DFT results

SevenNet-0 (machine-learned potential) run on Ni1 Pd1 in R-3m, No. 166, (0001) biaxial strain, ε = +0.75% finished: energy relative to the unstrained structure = 1.209 meV per atom, ⟨σ∥⟩ (tension positive) = 1.882 GPa